Calculated properties

According to r2SCAN+rVV10, W on the Mo site (W<sub>Mo</sub>) in Ta<sub>4</sub>Mo<sub>2</sub>RuCo [R-3m] (substitution level 1/8) has an average DOS within approximately ±0.4 eV of the Fermi level of 0.398 states/eV per atom, a spin polarization near the Fermi level of 26.55 %, a total spin moment per cell of 5.064 μ_B and a largest on-site spin moment of 1.529 μ_B.
According to AM05, RhPt<sub>3</sub>Zn<sub>4</sub> [P4/mmm] has an average DOS within approximately ±0.4 eV of the Fermi level of 0.260 states/eV per atom.
At the v2-sregTM level, Ta<sub>2</sub>CN [P-6m2] shows an average DOS within approximately ±0.4 eV of the Fermi level of 0.512 states/eV per atom.
According to HSE12, CaIn<sub>2</sub>Bi [P4/mmm] has an average DOS within approximately ±0.4 eV of the Fermi level of 0.368 states/eV per atom.
According to PBEsol, KGa [Pnma] has an average DOS within approximately ±0.4 eV of the Fermi level of 0.345 states/eV per atom.
At the PBEsol level, a neutral vacant Si site (Va<sub>Si</sub>) in V-phase Sc<sub>2</sub>AlSi<sub>2</sub> (30-atom supercell) shows an average DOS within approximately ±0.4 eV of the Fermi level of 0.449 states/eV per atom.
At the r2SCAN+rVV10 level, a neutral Cu-on-Co antisite in IrCoCu2Al6 [P3m1] (40-atom cell) shows an average DOS within approximately ±0.4 eV of the Fermi level of 0.226 states/eV per atom.
At the PBEsol level, Fe<sub>6</sub>AlGe [P-6m2] shows an average DOS within approximately ±0.4 eV of the Fermi level of 0.851 states/eV per atom, a spin polarization near the Fermi level of -14.89 % and a largest on-site spin moment of 2.134 μ_B.
According to SCAN+rVV10, Pt on the Pd site (Pt<sub>Pd</sub>) (site 1 of 4) in Pd<sub>13</sub>Al<sub>9</sub> [P-3m1] (substitution level 1/26) has an average DOS within approximately ±0.4 eV of the Fermi level of 0.300 states/eV per atom.
At the r2SCAN level, neutral O at an interstitial site (O<sub>i</sub>) in TaMoCN [P-3m1] (32-atom supercell) shows an average DOS within approximately ±0.4 eV of the Fermi level of 0.336 states/eV per atom.
At the PBEsol level, Hf substituting for La (next to 3 Pt) in La8IrPt5 [I-4] (12.5% Hf) shows an average DOS within approximately ±0.4 eV of the Fermi level of 0.801 states/eV per atom.
At the PBEsol level, Cu on the Rh site (Cu<sub>Rh</sub>) in Mg<sub>3</sub>TiRh<sub>4</sub> [P4/mmm] (substitution level 1/16) shows an average DOS within approximately ±0.4 eV of the Fermi level of 0.351 states/eV per atom.